Mg7Ta16VO48 (Fmmm)
functional: HSE06
volume: 11 Å³ per atom